First-principles data

Crystal & Symmetry & Functional & Result \\
\hline
F5 Fe2 O2 & Imma, no. 74 & r2SCAN+U & electron effective mass 0.54 m0 \\
As2 Ca1 Pd1 & Cmcm, no. 63 & r2SCAN & electronic density of states at the Fermi level N(EF) 0.33 per eV per atom \\
Tutton's salt Cs2Ni(SO4)2·6H2O & - & r2SCAN+U & hole mass 2° off the c-axis 3.9 m0; m* of holes at 2° from the normal to (100) 15 m0 \\
Ac2 Na3 Te6 U1 & C2/m, no. 12 & r2SCAN+rVV10 & U–Te nearest-neighbor distance 3.20 Å; Na–Te nearest-neighbor distance 3.24 Å; Ac–Te nearest-neighbor distance 3.30 Å \\